Simulation summary

The band of the C-H stretch of CH3 bonded to N (the highest in wavenumber of 3 such; one mode per cell) at the reacting site after the step Hf(NEtMe)4 → Hf(NEtMe)3* + NEtMe* on bare β-Si3N4(0001) (1.5 nm² cell) was studied in r2SCAN+rVV10 (remark: such values missed their lab check in r2SCAN+rVV10; the product may have lower forms), where its harmonic wavenumber equals 3119 cm-1, its anharmonic wavenumber (Morse estimate) equals 2988 cm-1 and its harmonic wavenumber with D in place of H equals 2299 cm-1.

An oxygen atom occupying a carbon lattice site next to an oxygen atom occupying a carbon lattice site in 4H-SiC in P63mc, #186 (4H polytype, charge 0, C1 symmetry, local vibrational mode: the 2nd highest of 2, in a phonon gap) was studied in HSE06 at r2SCAN's lattice (remark: its lab check passed, but had no case like this), where its harmonic wavenumber equals 672 cm-1.